formula & symmetry & case & functional & remark & result \\
\hline
RuTi & Pm-3m, no. 221 & Cl at a vacancy trap on the Ru sublattice, 4 Ti and 1 Ru around Cl, counting Ru vacancy formation relative to pure Ru, Cl supplied by HCl with loss of H2 & r2SCAN meta-GGA & not checked against measurements & solution energy E_sol excluding zero-point energy 4.31 eV; E_sol (with ZPE) 4.32 eV \\
Ta5N6 & P6_3/mcm, no. 193 & nitrogen-site germanium & r2SCAN meta-GGA & not checked against measurements; the ideal crystal is unstable in this method & E_sol(Ge) vs. bulk Ge and N2 5.34 eV \\
Ni2Al3 & P-3m1, no. 164 & aluminum-site gold, energetically preferred site among the inequivalent ones & r2SCAN meta-GGA & not checked against measurements & Au impurity formation energy, referenced to bulk Au and bulk Al 1.19 eV \\
ZrC & Fm-3m, no. 225 & zirconium-site tantalum, Δμi ≤ 0 and vacancy E_f ≥ 0 as the only bounds on the rich limits, no limits from other compounds & PBEsol on r²SCAN geometries & not checked against measurements & Ta impurity formation energy in the Zr-rich limit, referenced to bulk Ta -0.76 eV; Ta impurity formation energy in the C-rich limit, referenced to bulk Ta -1.73 eV \\
ZrB2 & P6/mmm, no. 191 & zirconium-site tin, Δμi ≤ 0 and vacancy E_f ≥ 0 as the only bounds on the rich limits, no limits from other compounds & optB86b-vdW on r²SCAN geometries & not checked against measurements; may not be converged with the cell's size & Sn impurity formation energy in the Zr-rich limit, referenced to bulk Sn 6.54 eV; Sn impurity formation energy in the B-rich limit, referenced to bulk Sn 3.38 eV \\
ZrSi2 & Cmcm & Ir on Si's site, the lowest of the inequivalent sites, rich limits set by the pure elements or spontaneous vacancies, ignoring other compounds & r2SCAN meta-GGA & not checked against measurements & Ir impurity formation energy in the Zr-rich limit, referenced to bulk Ir -1.07 eV; Ir impurity formation energy in the Si-rich limit, referenced to bulk Ir -0.27 eV \\
zirconium interstitial in amorphous Ru80P20 & - & initially placed in the largest voids and relaxed, averaged over sites & r2SCAN meta-GGA & not checked against measurements; a learned potential made the glass & E_sol vs. bulk Zr -0.97 eV \\
Ni2Si & Pnma, no. 62 & silicon-site lanthanum & r2SCAN meta-GGA & not checked against measurements & La impurity formation energy, referenced to bulk La and bulk Si 3.72 eV \\
CoSi & P2_13, no. 198 & iodine at an interstitial site, preferred site: substitutional I_Si with a Si_Co antisite and an off-lattice Co, nearest neighbours of I: 6 Co, 7 Si, μ_I from I2(g) & r2SCAN meta-GGA & not checked against measurements; the small cell strains the interstitial, raising its energy & solution energy E_sol excluding zero-point energy 12.28 eV; E_sol (with ZPE) 12.31 eV \\
amorphous-phase MgSiO3 & - & one triplet O2 molecule, lowest-energy solute site in one amorphous cell, centred 2.44 Å from the nearest atom of the solute-free host, minimum solute–host separation r(O–Mg) = 2.62 Å & r²SCAN+rVV10 & not checked against measurements; a learned potential made the glass; bonds of the glass change; the search can miss sites where the gas takes an electron or reacts & solution energy E_sol (gas-phase reference, negative = bound) -0.10 eV; zero-point correction to the dissolution energy 0.04 eV \\
TaN & P-62m, no. 189 & P at a vacancy trap on the Ta sublattice, lowest-energy Ta site, P with 3 N neighbours, incl. vacancy formation energy, P from PH3 with H2 as by-product, μ(Ta) from elemental Ta & RPBE on rescaled r²SCAN geometries & not checked against measurements & solution energy E_sol excluding zero-point energy 4.07 eV; ΔE_sol (with r2SCAN ZPE correction) 3.91 eV \\
TiC & Fm-3m, no. 225 & titanium-site rhenium, Δμi ≤ 0 and vacancy E_f ≥ 0 as the only bounds on the rich limits, no limits from other compounds & PBEsol on r²SCAN geometries & not checked against measurements & Re impurity formation energy in the Ti-rich limit, referenced to bulk Re 0.54 eV; Re impurity formation energy in the C-rich limit, referenced to bulk Re -0.13 eV \\
Ti2AlC & P6_3/mmc, no. 194 & aluminum-site zirconium & optB86b-vdW on r²SCAN geometries & not checked against measurements & Zr impurity formation energy, referenced to bulk Zr and bulk Al 1.25 eV \\
IrO2 & P42/mnm & Sb on Ir's site, rich limits set by the pure elements or spontaneous vacancies, ignoring other compounds & RPBE on r²SCAN geometries & not checked against measurements & Sb impurity formation energy in the Ir-rich limit, referenced to bulk Sb -1.02 eV; Sb impurity formation energy in the O-rich limit, referenced to bulk Sb -2.84 eV \\
RhSi & Pnma, no. 62 & rhodium-site tin, Δμi ≤ 0 and vacancy E_f ≥ 0 as the only bounds on the rich limits, no limits from other compounds & optB86b-vdW on r²SCAN geometries & not checked against measurements & Sn impurity formation energy in the Rh-rich limit, referenced to bulk Sn 3.26 eV; Sn impurity formation energy in the Si-rich limit, referenced to bulk Sn 1.69 eV \\
IrSi & Pnma, no. 62 & iridium-site hafnium, Δμi ≤ 0 and vacancy E_f ≥ 0 as the only bounds on the rich limits, no limits from other compounds & PBEsol on r²SCAN geometries & not checked against measurements & Hf impurity formation energy in the Ir-rich limit, referenced to bulk Hf 0.35 eV; Hf impurity formation energy in the Si-rich limit, referenced to bulk Hf -1.10 eV \\
extra Ag atom in organosilicate glass (SiCOH) with CH2 as a quarter of its bridges & - & charge -1, Fermi level at the gap centre, ⟨lowest-energy site⟩ averaged over the simulation cells & r²SCAN+rVV10 on r²SCAN geometries & not checked against measurements; the glass is a bond-switching model & E_sol vs. bulk Ag 3.20 eV; formation energy with μ_Ag set to the energy of an isolated Ag atom 0.03 eV \\
Pd2Si & P-62m & interstitial Ni & PBEsol on r²SCAN geometries & not checked against measurements; it pushes an atom of Pd off its site & E_sol(Ni) vs. bulk Ni 0.58 eV \\
TiAlN2 & I4_1/amd, no. 141 & C at a vacancy trap on the Al sublattice, C neighboring 1 N, matrix N moved off the regular sites, counting the energy to form the vacancy, diamond as C source, removed Al sent to its elemental reservoir & RPBE on rescaled r²SCAN geometries & not checked against measurements; a site further from the vacancy may bind it more & solution energy E_sol excluding zero-point energy 5.20 eV \\
Ti2CN & I4_1/amd, no. 141 & O at a vacancy trap on the C sublattice, CN = 6 (Ti) around O, one N moved to an C site, incl. vacancy formation, μ(O) from H2O with H2 released, μ(C) from pure C & PBEsol on rescaled r²SCAN geometries & not checked against measurements & solution energy E_sol excluding zero-point energy -1.11 eV; ΔE_sol (with r2SCAN ZPE correction) -1.33 eV \\
MoP & P-6m2, no. 187 & molybdenum-site tungsten, Δμi ≤ 0 and vacancy E_f ≥ 0 as the only bounds on the rich limits, no limits from other compounds & RPBE on r²SCAN geometries & not checked against measurements & W impurity formation energy in the Mo-rich limit, referenced to bulk W 0.51 eV; W impurity formation energy in the P-rich limit, referenced to bulk W -0.75 eV \\
lanthanum interstitial in amorphous GeO2 & - & charge +2, Fermi level at the gap centre, ⟨lowest-energy site⟩ averaged over the simulation cells & PBEsol on r²SCAN geometries & not checked against measurements; a learned potential made the glass; an electronic state is unsure & E_sol vs. bulk La -5.09 eV; formation energy with μ_La set to the energy of an isolated La atom -9.83 eV \\
an extra Au atom in amorphous HfSiO4 & - & charge 0, mean over cells' lowest sites & HSE06 on r²SCAN geometries & not checked against measurements; a learned potential made the glass & formation energy with μ_Au set to the energy of an isolated Au atom -0.25 eV \\
MoN & Pnma, no. 62 & C at a vacancy trap on the Mo sublattice, C neighboring 1 N, matrix N moved off the regular sites, counting the energy to form the vacancy, diamond as C source, removed Mo sent to its elemental reservoir & r2SCAN meta-GGA & not checked against measurements; the defect's cell may have distorted, which slightly raises its energy & solution energy E_sol excluding zero-point energy 3.52 eV \\
RuAl & Pm-3m, no. 221 & ruthenium-site cadmium & r2SCAN meta-GGA & not checked against measurements & Cd impurity formation energy, referenced to bulk Cd and bulk Ru 0.97 eV \\
zinc interstitial in amorphous Cu50Ta50 & - & initially placed in the largest voids and relaxed, averaged over sites & PBEsol on r²SCAN geometries & not checked against measurements; a learned potential made the glass & E_sol vs. bulk Zn 0.31 eV; insertion energy at the transition state of the easiest hop, with respect to bulk Zn 1.17 eV \\
single added Mg atom in borophosphosilicate glass of composition B:P:Si = 3:2:14 & - & charge +1, Fermi level at the gap centre, ⟨lowest-energy site⟩ averaged over the simulation cells & HSE06 on r²SCAN geometries & not checked against measurements; the glass is a bond-switching model; charge or spin leaves the guest in some cells & formation energy with μ_Mg set to the energy of an isolated Mg atom -1.94 eV \\
PtAl2 & Fm-3m & Ca on Al's site, rich limits set by the pure elements or spontaneous vacancies, ignoring other compounds & RPBE on r²SCAN geometries & not checked against measurements & Ca impurity formation energy in the Pt-rich limit, referenced to bulk Ca -0.18 eV; Ca impurity formation energy in the Al-rich limit, referenced to bulk Ca 1.14 eV \\
iridium interstitial in amorphous SrTiO3 & - & total cell charge 0, mean over cells of the lowest-energy site & DD-PBE0 on r²SCAN geometries & not checked against measurements; a learned potential made the glass & formation energy with μ_Ir set to the energy of an isolated Ir atom -3.04 eV \\
ruthenium interstitial in amorphous TiSi2O6 & - & charge -1, Fermi level at the gap centre, ⟨lowest-energy site⟩ averaged over the simulation cells & r²SCAN+rVV10 on r²SCAN geometries & not checked against measurements; a learned potential made the glass & E_sol vs. bulk Ru 5.20 eV; formation energy with μ_Ru set to the energy of an isolated Ru atom -1.47 eV \\
Ru2Al3 & I4/mmm, no. 139 & helium at an interstitial site, lowest-energy site, relative to He gas & PBEsol on rescaled r²SCAN geometries & not checked against measurements & solution energy E_sol excluding zero-point energy 4.06 eV; ΔE_sol (with r2SCAN ZPE correction) 4.16 eV \\
normal-density amorphous SiO2 generated by bond switching & - & one HCl molecule, lowest-energy solute site in one amorphous cell, centred 3.19 Å from the nearest atom of the solute-free host, minimum solute–host separation r(H–O) = 1.95 Å & r²SCAN on r²SCAN+rVV10 geometries & not checked against measurements; the glass is a bond-switching model & solution energy E_sol (gas-phase reference, negative = bound) -0.20 eV \\